According to DD-PBE0 on HSE06 geometries, Ge on Si's site in alpha-quartz SiO2 (space group P3221) (charge -1, spin 1/2, about C1 symmetry, nucleus: O with 1 Si at 1.58 Å and 1 Ge at 1.81 Å, 1.81 Å from the atom with the most spin) (remark: a lower, rearranged state exists) has a ¹⁷O isotropic hyperfine coupling constant of -55.4 MHz, an anisotropic part b of the ¹⁷O hyperfine interaction (A∥ = a$_{iso}$ + 2b) of -3.20 MHz, a quadrupolar coupling constant χ of oxygen-17 of -6.17 MHz and a Voronoi atomic spin population ρ of 0.023 electrons.

At the HSE06 level, Al-site Ga in α-alumina (space group R$\bar{3}$c) (charge -1, spin 1/2, about C3 symmetry, nucleus: O with 4 Al at 1.86 to 1.99 Å, 3.2 Å from the atom with the most spin, mean of 3 alike) (remark: this charge is never the stable one) shows a ¹⁷O isotropic hyperfine coupling constant of -8.00 MHz, an anisotropic part b of the ¹⁷O hyperfine interaction (A∥ = a$_{iso}$ + 2b) of -0.59 MHz, a quadrupolar coupling constant χ of oxygen-17 of 2.29 MHz, a nuclear quadrupole coupling asymmetry η of 0.42, a Voronoi atomic spin population ρ of 0.008 electrons and a s-projected spin magnetization within the atom's PAW sphere of 0.001 electrons.